Computed values

At the ωB97M-V/SMD//B3LYP-D4 level, TS1 (Hf(OH)3-OHf(OH)3 + HF, Hf–O cleavage, HfO2 cluster model, aq.) (4 further explicit waters, etchant at 1 mol/L, a path on which the metal first binds the new group; at this point: Hf-F forms) shows a Hf-O Wiberg bond order (bond to the leaving group) of 0.51, an intrinsic atomic orbital charge on the central Hf of 1.81 e, an intrinsic atomic orbital charge on the leaving O of -0.81 e and a Hf-F Wiberg bond order (forming bond) of 0.06. According to ωB97M-V/SMD//B3LYP-D4, the second transition state in the aqueous cleavage of the Hf-O bond of Hf(OH)3-OY(OH)2(H2O) (a cluster model of doped or mixed HfO2) by H3PO4 (3 further explicit waters, etchant at 1 mol/L, a path on which the metal first binds the new group; at this point: H transfer) has a Hf-O Wiberg bond order (bond to the leaving group) of 0.31, an intrinsic atomic orbital charge on the central Hf of 1.73 e and an intrinsic atomic orbital charge on the leaving O of -0.74 e. At the ωB97M-V/SMD//B3LYP-D4 level, intermediate IM2 in the Hf-O bond-breaking reaction of HF2⁻(aq) with the HfO2 model cluster HfF3-OHf(OH)3 (3 further explicit waters, etchant at 1 mol/L, a path on which the metal first binds the new group; at this point: with the bond whole and a new group other than water on the metal) shows a Hf-O Wiberg bond order (bond to the leaving group) of 0.46, an intrinsic atomic orbital charge on the central Hf of 1.87 e and an intrinsic atomic orbital charge on the leaving O of -0.83 e.